First-principles data

We ran r²SCAN on CErFe(101) surface [P4₂/mmc, no. 131] and found that its surface formation energy is 1.81 J m-2.

We ran phonons at Γ and the response to a field (r2SCAN) on GeHg₂Te₄ [I4̄, no. 82] (temperature: 600, bands: hse06, carriers: holes, doping: 19) and found that its static relative permittivity supplied to AMSET is 19.1 and its ħω_po is 12 meV.

When O₄Pt₃Zn [P2/m, no. 10] is calculated with r²SCAN, the average volume per atom is 12.0 Å^3/atom.

When LuO₆Ra₂Ta [R3̄m, no. 166] is calculated with PBE0, the magnetic moment per atom is 0.00 μB/atom.

When nitratine (nitrate of soda) (gap: own, wavelength: 211, period: 109, width: 33, height: 164) is calculated with Meep, on r2SCAN with the gap of VASP's r2SCAN, the WGP ER (λ = 211 nm) is 24.1 dB and the wire-grid transmittance T at λ = 211 nm is 28 %.

We ran r²SCAN on BiFLa₂O [I4̄m2, no. 119] and found that its shear modulus of elasticity is 35 GPa and its Young's modulus is 91 GPa.

We ran r2SCAN+rVV10 on NaCl-type tin monoarsenide and found that its width of the hyperbolic energy window is 0.00 eV, its C*ab is 1, its L* value is 90, its redness (a*) is -1, its b* (yellowness/blueness) is 0.0 and its plasma energy (minimum over polarisation directions) is 8.88 eV.

When BeMn₃Re₂ [Cmcm, no. 63] is calculated with r²SCAN, the K0 is 179 GPa.

When Cu2HfO3 [P63/mcm] is calculated with r2SCAN+U, the E_form is -2.11 eV atom⁻¹.

When Al₂GeSb₄Zn [I4̄, no. 82] (temperature: 300) is calculated with r2SCAN+rVV10, the c-axis lattice thermal conductivity at 300 K from the Boltzmann transport equation with r2SCAN is 25.16 W/mK.

We ran vdW-DF3-opt2 on AsHf₂N₂ [R3̄m, no. 166] and found that its calculated density is 10.04 g/cc, its signed distance to the hull of all other phases (positive above) is 414 meV per atom and its N(EF) is 0.30 per eV per atom.

We ran r2SCAN+rVV10 on Cu₂K₂S₄Th [C2/m, no. 12] and found that its magnetic moment per atom is 0.00 μB/atom.

When zinc-blende SnC [F-43m] is calculated with HSE06+D3, the magnetic moment per atom is 0.00 μB/atom.

We ran r2SCAN+U on Cu₂O₈Ti₃ [C2/m, no. 12] and found that its calculated density is 4.65 g/cc and its signed distance to the hull of all other phases (positive above) is 85 meV per atom.

We ran r²SCAN on Sc₇Se₈ [Fm3̄m, no. 225] and found that its polarised reflectance contrast ΔR at 633 nm is 0 points, its ⟨ε2^inter⟩ (λ = 800–2500 nm) is 4.1, its ⟨σ_abs⟩/V over the 700–1350 nm band for a small sphere in H₂O is 29.3 μm² per μm³ and its ⟨σ_abs⟩/V over the 400–700 nm band for a small sphere in H₂O is 10.0 μm² per μm³.

When AlAs₂Ga [I4̄2d, no. 122] (temperature: 300) is calculated with Boltzmann equation in PET-MAD, on a structure that the potential relaxed and DFT didn't, the wave-like tunneling fraction of κL at 300 K from the Boltzmann transport equation with a machine learning potential is 0.70 %, the relative contribution of four-phonon processes to the scattering of heat-carrying modes at 300 K, from the Boltzmann transport equation with a machine-learned potential is 11.1 %, the κ-weighted median phonon MFP (MLIP, BTE, 300 K) is 322.5 nm, the lattice thermal conductivity along the a axis at 300 K from the Boltzmann transport equation with a machine learning interatomic potential is 36.19 W/mK, the phononic thermal conductivity κph parallel to the crystallographic b axis at 300 K from the BTE with a machine learning potential (MLP) is 36.19 W/mK and the phonon thermal conductivity along the c axis at 300 K from the BTE with an ML potential is 34.83 W/mK. When Al0.5Ga0.5As (alloy, F-43m) is measured, the thermal conductivity is 11 W/(m K) (alloy).

We ran r²SCAN on Al₃FGe₃O₁₂Tl₄(211) surface [P4̄3n, no. 218] (remark: may be polar) and found that its surface formation energy is 0.96 J m-2.

When dimagnesium silicate [Fd3̄m, no. 227] (temperature: 300, grain: 20) is calculated with r²SCAN, the c-axis lattice thermal conductivity at 300 K from the Boltzmann transport equation with r2SCAN is 33.38 W/mK. As measured, Mg2SiO4 (forsterite, Pnma) has a thermal conductivity of 3.3 W/(m K) (ceramic).

We ran strained cells' stresses (r2SCAN) on Ga₄HgP₄Se [R3m, no. 160] and found that its P-wave modulus (AMSET input) is 138 GPa.

When As₇Fe₁₂Tb₂ [P6̄, no. 174] (double counting: fixed, bands: r2scan, kelvin: 600) is calculated with r2SCAN+DMFT at 600 K with a fixed double counting, the relative change in resistivity for a tenfold reduction in the assumed scattering rate is 1 %, the S²σ (paramagnetic, DMFT, T = 600 K) is 0.3 μW/(cm K²) and the paramagnetic DMFT electronic thermal conductivity at 600 K is 7.1 W/mK.

When Al₂₅Si₄ [I4̄3m, no. 217] is calculated with r²SCAN, the √⟨v_F²⟩ is 7.44 10⁵ m/s, the plasma energy along the a direction is 5.95 eV, the b-axis plasma frequency is 5.95 eV and the plasma frequency along the c axis is 5.95 eV.

We ran r2SCAN+rVV10 on BiClHfO₄Pb [P2₁/c, no. 14] and found that its interband spacing to the next-higher band at the electron band edge is 0.50 eV, its minimum splitting between the top two valence bands near the VBM is 0.15 eV, its effective hole mass mh* along the direction of smallest mass is 3.73 m_e, its effective hole mass mh* along the direction of largest mass is 27.49 m_e, its energy separation between the VBM and the opposite-spin valence band edge is 0.00 eV and its VB1–VB2 splitting at the VBM is 0.39 eV.

When Ta4NiAl [I422] is calculated with r²SCAN, the shear modulus of elasticity is 61 GPa and the Young's modulus is 167 GPa.

When orthorhombic indium(III) tungstate(100) surface is calculated with r²SCAN, the surface formation energy is 0.44 J m-2.